compound, symmetry, case, theory, remark, result
atomic H adsorbed on Al/Sc-terminated Al3Sc(111) precovered with 13.8 Al per nm², -, 1.16 nm² of surface per periodic cell, rev-vdW-DF2, -, shortest H–Al bond length between adsorbate and surface 1.89 Å
cobalt metal, "P63/mmc, No. 194", "free-standing 0.2 nm thick (0001) film, conduction along [1-100] at 300 K, thickness of 1 atomic plane", r2SCAN on rescaled PBEsol geometries, not checked against measurements, ballistic Landauer conductance per unit width at μ − EF = -0.2 eV 6.15 G₀/nm; ballistic Landauer conductance per unit width at μ − EF = -0.1 eV 6.40 G₀/nm; ballistic Landauer conductance per unit width at μ − EF = +0.1 eV 5.74 G₀/nm; ballistic Landauer conductance per unit width at μ − EF = +0.2 eV 5.62 G₀/nm